DFT results

Calculations on the etch step (*O)SiF2(CH3) + HF(g) + H2O(g) → *OH + H2O(g) + SiF3(CH3)(g) (HF breaking the last Si-O back bond, with H2O as the proton's relay) on α-cristobalite SiO2(101) with 4.9 single silanols per nm² (1.63 nm² cell) with transition-state theory on RPBE//r²SCAN+rVV10 (remark: r2SCAN+rVV10 missed its lab check on barriers) yield a log10 k (k in s⁻¹, reaction from the adsorbed state, 25 °C) of -8.6, a log10 k (k in s⁻¹, reaction from the adsorbed state, 250 °C) of 0.3 and a log10 k (k in s⁻¹, reaction from the adsorbed state, 600 °C) of 5.1.

With transition-state theory on r²SCAN+rVV10, we obtain for the reaction N-H* + ZrCl4 → N-ZrCl3* + HCl (first ligand exchange) on AlN(10-10), with one NH2 on each top Al and one H on each top N (0.93 nm² cell) (remark: this method missed its lab check on barriers; other bonds change too; the products lie above the transition state) a log10 of the rate constant of crossing the barrier from an intermediate in s⁻¹, 100 °C of 4.9, a log10 of the rate constant of crossing the barrier from an intermediate in s⁻¹, 200 °C of 6.5, a log10 of the rate constant of crossing the barrier from an intermediate in s⁻¹, 300 °C of 7.5 and a log10 of the rate constant of crossing the barrier from an intermediate in s⁻¹, 400 °C of 8.2.

With transition-state theory on rev-vdW-DF2//r²SCAN+rVV10, we obtain for the reaction O-H* + O-Y(OH)2* → (O)2Y(OH)* + H2O (condensation; following O-H* + YCp3 → O-Y(C5H5)2* + CpH and then O-Y(C5H5)2* + H2O → O-Y(C5H5)(OH)* + CpH and then O-Y(C5H5)(OH)* + H2O → O-Y(OH)2* + CpH; the grafted Y is bonded to one O and two OH of the surface) on hydroxylated α-Al2O3(0001) with 15.3 bridging OH per nm² (cell area 1.37 nm²) (remark: not checked against measurements; the products lie above the transition state) a log10 of the barrier-crossing rate constant (k in s⁻¹) at 100 °C of 5.0, a log10 of the barrier-crossing rate constant (k in s⁻¹) at 200 °C of 6.6, a log10 of the barrier-crossing rate constant (k in s⁻¹) at 300 °C of 7.6 and a log10 of the barrier-crossing rate constant (k in s⁻¹) at 400 °C of 8.3.

With transition-state theory on ωB97M-V//r²SCAN+rVV10, we obtain for the reaction Cr(CO)6 → Cr(CO)5* + CO (neutral ligand's displacement) on β-Si3N4(0001) with 6.0 NH2 and 6.0 NH per nm² (1.50 nm² cell) (remark: not checked against measurements) a log10 of the surface reaction rate constant in s⁻¹, starting from the adsorbed state, at 300 °C of -0.1 and a log10 of the surface reaction rate constant in s⁻¹, starting from the adsorbed state, at 400 °C of 1.8.

With transition-state theory on rev-vdW-DF2//r²SCAN+rVV10, we obtain for the etch step (*Ge)(*Si)Ge(OH)2 + H2O(g) + H2O(g) → (*Ge)Ge(OH)3 + *SiH + H2O(g) (H2O breaking the Ge-Si back bond, with a second H2O as the proton's relay; once the site has reacted with 1 H2O) on H-covered Si0.5Ge0.5(100) surface (2×1, 1 H on each dimer atom) (Ge with initial-state bonds to O at 1.79 and 1.80 Å, to Si at 2.40 Å and to Ge at 2.44 Å, 2.40 Å bond cleaving, in a 1.22 nm² cell) (remark: r2SCAN+rVV10 missed its lab check on barriers; a lower path may exist; one random arrangement of the alloy) a log10 k (k in s⁻¹, reaction from the adsorbed state, 25 °C) of -23.0, a log10 k (k in s⁻¹, reaction from the adsorbed state, 250 °C) of -8.3 and a log10 k (k in s⁻¹, reaction from the adsorbed state, 600 °C) of -0.5.

Calculations on the ligand transfer F* + SiCl4 → Cl* + SiFCl3, which hands Cl to the added Zn atom (originally bonded to 5 F) on ZnF2(110) with one added ZnF2 unit (1.65 nm² cell) with transition-state theory on HSE06-D3(BJ)//r²SCAN+rVV10 (remark: r2SCAN+rVV10 missed its lab check on barriers; a barrierless path may exist) yield a log10 of the surface reaction rate constant in s⁻¹ at 150 °C, from the adsorbed state of 10.4, a log10 of the surface reaction rate constant in s⁻¹ at 250 °C, from the adsorbed state of 10.7 and a log10 of the surface reaction rate constant in s⁻¹ at 350 °C, from the adsorbed state of 10.9.

Calculations on the reaction Te(C2H5)2(g) → TeC2H5* + C2H5* (dissociative adsorption; TeC2H5 goes to the Sb atom and C2H5 to the Ga atom) at two bonded surface atoms (bare Ga and bare Sb) on clean GaSb(110) (1.58 nm² cell) with transition-state theory on HSE06-D3(BJ)//r²SCAN+rVV10 (remark: r2SCAN+rVV10 missed its lab check on barriers) yield a log10 of the surface reaction rate constant in s⁻¹, starting from the adsorbed state, at 400 °C of -0.2, a log10 of the surface reaction rate constant in s⁻¹, starting from the adsorbed state, at 550 °C of 2.3 and a log10 of the surface reaction rate constant in s⁻¹, starting from the adsorbed state, at 700 °C of 4.0.

Calculations on the reaction SiH3(NiPr2) → SiH3* + NiPr2* (dissociative adsorption) on W(110) surface, no adsorbates or surface termination groups (1.13 nm² supercell) with transition-state theory on rev-vdW-DF2//r²SCAN+rVV10 (remark: r2SCAN+rVV10 missed its lab check on barriers) yield a log10 of the surface reaction rate constant in s⁻¹, starting from the adsorbed state, at 100 °C of 5.8, a log10 of the surface reaction rate constant in s⁻¹, starting from the adsorbed state, at 200 °C of 7.3, a log10 of the surface reaction rate constant in s⁻¹, starting from the adsorbed state, at 300 °C of 8.3 and a log10 of the surface reaction rate constant in s⁻¹, starting from the adsorbed state, at 400 °C of 9.0.

With transition-state theory on HSE06-D3(BJ)//r²SCAN+rVV10, we obtain for the reaction MeOH → OMe* + H* (dissociative adsorption) on wurtzite-structured ZnO(10-10) with no adsorbates (1.34 nm² supercell) (remark: r2SCAN+rVV10 missed its lab check on barriers) a log10 of the surface reaction rate constant in s⁻¹, starting from the adsorbed state, at 100 °C of 6.5, a log10 of the surface reaction rate constant in s⁻¹, starting from the adsorbed state, at 200 °C of 8.0, a log10 of the surface reaction rate constant in s⁻¹, starting from the adsorbed state, at 300 °C of 8.9 and a log10 of the surface reaction rate constant in s⁻¹, starting from the adsorbed state, at 400 °C of 9.6.

With transition-state theory on r²SCAN+rVV10, we obtain for the reaction WCl4* → WCl3* + Cl* (further dissociation; following WCl5 → WCl4* + Cl*; the grafted W is bonded to seven Cu of the surface) on Cu(111) surface, no adsorbates or surface termination groups (0.88 nm² supercell) (remark: not checked against measurements) a log10(k/s⁻¹) at 100 °C of 8.6, a log10(k/s⁻¹) at 200 °C of 9.6, a log10(k/s⁻¹) at 300 °C of 10.3 and a log10(k/s⁻¹) at 400 °C of 10.7.

Calculations on the reaction Si(SiH3)4(g) → Si(SiH3)3* + SiH3* (dissociative adsorption) at the two atoms of one dimer (bare Si and bare Si) on otherwise hydrogen-terminated Si(001)-2×1 surface (cell area 2.36 nm²) with transition-state theory on HSE06-D3(BJ)//r²SCAN+rVV10 (remark: r2SCAN+rVV10 missed its lab check on barriers) yield a base-10 logarithm of the forward reaction rate constant (s⁻¹) from the adsorbed complex at 400 °C of 8.9, a base-10 logarithm of the forward reaction rate constant (s⁻¹) from the adsorbed complex at 600 °C of 9.7, a base-10 logarithm of the forward reaction rate constant (s⁻¹) from the adsorbed complex at 800 °C of 10.2 and a base-10 logarithm of the forward reaction rate constant (s⁻¹) from the adsorbed complex at 1000 °C of 10.5.

Calculations on the etch step (*Ge)2(*GeH)GeH + HF(g) + H2O(g) → (*Ge)2GeHF + *GeH2 + H2O(g) (HF breaking the Ge-Ge dimer bond, with H2O as the proton's relay) on Ge(100)-(2×1), with one H on each dimer atom (1.28 nm² cell) with transition-state theory on HSE06-D3(BJ)//r²SCAN+rVV10 with a ωB97M-V cluster correction (remark: r2SCAN+rVV10 missed its lab check on barriers) yield a log10 k (k in s⁻¹, reaction from the adsorbed state, 25 °C) of -13.9, a log10 k (k in s⁻¹, reaction from the adsorbed state, 250 °C) of -2.5 and a log10 k (k in s⁻¹, reaction from the adsorbed state, 600 °C) of 3.5.